- Ga2InAlP4 (P3m1, no. 156), 40% unlike-species pairs, P3m1 ordering: TPSS calculated electronic band gap 1.05 eV
- MgZn7O8 (P3m1, no. 156), (0001) plane strained biaxially by -2%: LDA calculated electronic band gap 0.82 eV
- SnCu3O4 (P2/m, no. 10), under 1.5 GPa pressure: HSE06 calculated electronic band gap 2.04 eV
- Cd2AsBr (R3m, no. 160): PBE calculated electronic band gap 0.00 eV